1. underdense amorphous InGaZnO$_4$ of density 4.75 g/cm³, O atom (of a hydroxyl; neighbours Ga at 1.85 Å (which has 4 O), Zn at 1.93 Å (4 O); H at 1.014 Å; 1.01 Å from the defect) at interstitial H (charge -1; as a hydroxyl; nearest metals Ga at 2.3 Å, Zn at 2.5 Å, Ga at 2.7 Å, Ga at 2.8 Å and Zn at 3.0 Å): LAK ΔSCF on r²SCAN geometries (remark: a learned potential made the glass; it may ionize in a larger cell; metals trap two of the electrons, and in HSE06 such forms are almost never as stable as charge +1; includes a lasting rearrangement of the glass; without the cell's charged background, about 0.2 eV higher per unit of positive charge) O 1s core-level shift (CLS) from the mean O binding energy in the pristine film 1.10 eV
2. wurtzite GaN with Mg on 25% of the cation sites and Ta on 12.5% of the cation sites, stress-free, one quasi-random Ga30Mg12Ta6N48 cell: r²SCAN+rVV10 (remark: not checked against measurements) clamped static relative permittivity perpendicular to the c axis 10.27, low-frequency dielectric constant for E ∥ c, clamped cell 11.93
3. elementary step Si(CH$_3$)$_3$* + * → Si(CH$_3$)$_2$* + CH$_3$* on Ir(111): rev-vdW-DF2 (remark: not checked against measurements) reaction energy for separately adsorbed reactants and products -0.51 eV
4. amorphous Al$_2$O$_3$ with 7.2 OH groups/nm², C atom (bonded to 2 H and 2 C) of intact adsorbed EtCOOH, surface concentration Γ = 0.90 nm⁻²: PBEsol ΔSCF on r²SCAN+rVV10 geometries (remark: one small patch, and a learned potential made the glass; the surface is metastable, as it has a lower form) BE(C 1s) relative to E$_{vac}$ of the surface prior to adsorption (single-line experimental calibration) 291.11 eV
5. aqueous equilibrium C2H10N2²⁺ ⇌ C2H9N2⁺ + H⁺, ligand, in any protonation state: ethylenediamine: PBE0-D3(BJ)/SMD//B3LYP-D4 with 12 explicit outer waters (remark: the method's mean absolute error on like measurements is 1.6 log units; a structure keeps a stray imaginary mode) pK_a at 25 °C 6.2
6. Ir(111) / Al(111) heterojunction, both fcc, bottom layer first, strain at most 1.9%, close-packed rows parallel: r2SCAN meta-GGA (remark: this method missed its lab check; an idealized interface) W$_a$ for Al over Ir 5.15 J/m2
7. model SiOCH: methylated a-SiO$_2$, 2.8 Si-CH$_3$ nm⁻², 1.4 OH nm⁻², bis(ethylcyclopentadienyl)ruthenium adsorbed on a full inhibitor layer of HCOOH (bound by HCOOH + OH* → CHO2* + H2O; 1.4 per nm²), less one molecule per cell,, 1.45 nm² surface unit cell, gas-phase pressure of 10 Pa: transition-state theory on optB88-vdW//r²SCAN+rVV10 (remark: not checked against measurements; one patch of a glass that a learned potential made; the slab may have a lower form; with estimated vibrations) log₁₀ of the equilibrium fractional surface coverage of the undissociated molecule at 250 °C, reactions excluded -6.7
8. wet-etch reaction in which aqueous H$_3$O⁺ hydrolyzes the Si-O bond of Si(OH)$_3$-OPO(OH)$_2$ (a molecular model of phosphosilicate glass), 1 M etchant, 3 more waters treated explicitly, associative channel: PBE0-D3(BJ)/SMD//B3LYP-D4 (remark: this method missed its lab check; the change with temperature is unreliable; probably too high, as the hydronium must stay beside the bond) common logarithm of the transition-state theory (TST) rate per bond per second in 1 molar etchant at 80 °C 3.4, common logarithm of the transition-state theory (TST) rate per bond per second in 1 molar etchant at 160 °C 3.1
9. polar Pca2₁ ZrO$_2$ containing Gd on 6.25% of cation sites together with compensating O-site vacancies on 1.56% of O sites, biaxially strained (-2%) (111) film, single Zr$_{30}$Gd$_2$O$_{63}$ SQS, coherent polarization reversal by exchange of the polar and nonpolar spacer layers: HSE06 on r²SCAN+rVV10 geometries (remark: not checked against measurements; the polar phase is strongly distorted) polarization reversal barrier 24.3 meV per formula unit
10. gaseous WCl5(SH), name: pentachloro(sulfanyl)tungsten: ωB97M-V//ωB97X-D3(BJ) W(5d) character of the attached electron's orbital at the anion's equilibrium geometry 65 %, Cl(3p) character of the attached electron's orbital at the anion's equilibrium geometry 30 %, RMS radius of the excess-electron orbital in the relaxed anion 1.8 Å
11. cubic platinum dialuminide in Fm-3m, hydrogen trapped by the platinum vacancy: r2SCAN meta-GGA (remark: not checked against measurements) log10 of the vacancy concentration per host atom required to trap 50% of the H at 100 °C -9.4, log10 of the vacancy concentration per host atom required to trap 50% of the H at 400 °C -5.4, log10 of the vacancy concentration per host atom required to trap 50% of the H at 800 °C -3.6
12. tetragonal (P42/nmc) Hf0.5Zr0.5O2 with Gd on 12.5% of the cation sites and compensating vacancies on 3.12% of the O sites, stress-free, one quasi-random Hf14Zr14Gd4O62 cell: HSE06 hybrid DFT (remark: not checked against measurements; the tetragonal cell is distorted, and is tetragonal only on average; nearer to cubic than to tetragonal) smallest of the three pseudocubic lattice parameters 5.129 Å, intermediate-length cell edge in the pseudocubic setting 5.143 Å, longest pseudocubic lattice parameter 5.144 Å
13. free pair of neutral ruthenium and lead atoms, lowest-energy electronic solution found: scalar-relativistic r²SCAN gap from the lowest to the next electron configuration found with the atoms 2.2 Å apart 0.59 eV, gap from the lowest to the next electron configuration found with the atoms 2.4 Å apart 0.52 eV
14. Sc-substituted AlN in the rocksalt structure (Sc cation-site fraction 4.17%), fully relaxed, single Al$_{46}$Sc$_2$N$_{48}$ SQS: DFT-LDA lattice parameter a 4.033 Å
15. gaseous GaH, name: gallium monohydride: B2GP-PLYP-D3(BJ)//ωB97X-D3(BJ) (remark: not checked against measurements; more diffuse functions might bind the anion more) EA_ad 0.06 eV, VDE of the anion 0.06 eV
16. the gas-phase dissociation Zr(OiPr)2 → Zr(OiPr) + OiPr: r²SCAN-D4//ωB97X-D3(BJ) (remark: not checked against measurements; a ground state's spin is unsure) 0 K bond dissociation energy 4.95 eV
17. N on O's site in amorphous In-Ga-Zn oxide (In:Ga:Zn = 5:1:3), at an O site originally bonded to Zn at 1.99 Å, In at 2.08 Å, Zn at 2.12 Å, In at 2.19 Å: DD-PBE0 (remark: a learned potential made the glass; not checked against measurements, and a related check on crystals missed; one site in one model; may include the glass's own relaxation) (−1/+1) level's depth below the conduction band minimum 0.82 eV, (−1/+1) level relative to the valence band maximum 2.05 eV
18. amorphous In-Zn mixed oxide with a molar In-to-Zn ratio of 2:1, hydroxyl's O at interstitial H (charge +1): LAK ΔSCF on r²SCAN geometries (remark: a learned potential made the glass; without the cell's charged background, about 0.2 eV higher per unit of positive charge; some sites include a lasting rearrangement of the glass) O 1s XPS binding-energy shift from the element's mean in the defect-free film (8-site average) 1.67 eV, E$_b$(O 1s, lowest of 8 sites) − E$_b$(O 1s, defect-free film mean) 1.10 eV, O 1s core-level binding energy shift relative to the O average in the defect-free film (maximum over 8 sites) 2.41 eV
19. Si–H bond oxidation in Si(OH)$_3$-H by aqueous H$_2$O$_2$, stepwise oxidation mechanism, 3 additional explicit waters, etchant concentration 1 mol/L: PBE0-D3(BJ)/SMD//B3LYP-D4 (remark: this method missed its lab check) reactant-complex free energy at 25 °C, referenced to the free reactants 12.4 kJ mol⁻¹, Gibbs free energy of the first transition state (Si-O bond formation and H transfer) relative to the separated reactants at 25 °C 72.0 kJ mol⁻¹, ΔG of the adduct intermediate with respect to the separate reactants at 25 °C 69.7 kJ mol⁻¹, free energy of the second transition state (H–O bond forming, Si–H and O–O bonds breaking, hydrogen transfer) with respect to the isolated reactants at 25 °C 104.2 kJ mol⁻¹, Gibbs free energy change from the separated reactants to the product complex at 25 °C -434.7 kJ mol⁻¹
20. pristine Rh(111) surface, reaction SiH3* → SiH2* + H* (further dissociation; following SiH4 → SiH3* + H*; the grafted Si is bonded to three Rh of the surface), 0.99 nm² slab cell: r²SCAN+rVV10 (remark: a ligand had already left the adsorbed group, unlike in the equation; r2SCAN+rVV10's magnetism here may be an artefact; the starting fragment isn't quite the equation's) d(Si–H) at the TS (bond cleaved) 2.24 Å, lower bound on the magnitude of the imaginary frequency at the transition state 253 cm-1
21. BCl3 adsorbed on chlorinated monoclinic HfO2(-111), with 2.3 terminal Cl and 6.9 bridging Cl per nm², coverage 0.76 per nm², intact: ωB97M-V//r²SCAN+rVV10 (remark: not checked against measurements) E$_{ad}$ (negative values indicate attraction to the surface) -0.41 eV
22. a free-standing (110) film of 6 cation layers cut from tetragonal (P42/nmc) Hf0.5Zr0.5O2, indexed on a 3.6 × 3.6 × 5.2 Å cell, Hf and Zr in alternate planes, with 1 HCl taken up on each face per 26 Å² cell: one-shot HSE06 on r²SCAN+rVV10 orbitals and geometries (remark: not checked against measurements; it may have no barrier to the lower form; only metastable) γ$_{surf}$ (mean of both faces, relative to the crystal and free HCl at 0 K) 0.83 J/m2, total energy referenced to the bulk monoclinic (P21/c) crystal and isolated HCl molecules at T = 0 K 351.6 meV per cation, E$_{ads}$ per HCl on the clean slab (negative if exothermic) -1.613 eV
23. wurtzite gallium nitride, Ni at an interstitial site, charge +2, spin 1, about C3v symmetry, nucleus: Ga with 4 N at 1.93 to 2.01 Å, 4.07 Å from the atom with the most spin, mean of 3 alike: r²SCAN on HSE06 geometries C$_Q$(⁶⁹Ga) 21.9 MHz, ∫(ρ↑ − ρ↓) dV over the atom's Voronoi cell 0.017 electrons
24. aqueous-phase Si–O bond scission via O-attack of NH$_2$OH on the SiO$_2$ model cluster Si(OSiH$_3$)$_2$(OH)-OSiH$_3$, 1 M etchant, 3 more waters treated explicitly, associative channel: PBE0-D3(BJ)/SMD//B3LYP-D4 (remark: this method missed its lab check) Gibbs free energy barrier at 25 °C (largest rise from the reactants or any preceding minimum) 90.4 kJ mol⁻¹, common logarithm of the transition-state theory (TST) rate per bond per second in 1 molar etchant at 25 °C -3.0